Simulation summary

tetragonal Na3Cl2Br (I4/mmm, No. 139), +1% (110) biaxial strain; DFT-PBEsol; lowest zone-center optical phonon frequency (negative if imaginary) 57.85 cm-1; mean clamped-ion dielectric constant 2.676; orientationally averaged refractive index in the long-wavelength limit 1.636
Ga2TeSe (R3m), +2% biaxial strain in the (0001) plane; PBE+D3(BJ); lowest zone-center optical phonon frequency (negative if imaginary) 49.54 cm-1
Mo2SeTe3 (P3m1), -1% uniaxial strain along [11-20]; PBE+D3(BJ); lowest zone-center optical phonon frequency (negative if imaginary) 30.89 cm-1
L12 trinickel silicide, fixed Ni3Ge cell; SevenNet-0 (machine-learned potential); lowest zone-center optical phonon frequency (negative if imaginary) 109.7 cm-1
tetragonal SrCaTi2O6 (I-42m, No. 121); DFT-r2SCAN; lowest zone-center optical phonon frequency (negative if imaginary) -92.02 cm-1
Ca3AsBi (Pm-3m); DFT-PBEsol; lowest zone-center optical phonon frequency (negative if imaginary) -31.66 cm-1
tetragonal TlAlSb2 (P-4m2, No. 115); DFT (LDA); lowest zone-center optical phonon frequency (negative if imaginary) 35.62 cm-1
trigonal ordered MgS0.75Te0.25 (P3m1, No. 156); DFT-r2SCAN; lowest zone-center optical phonon frequency (negative if imaginary) 42.11 cm-1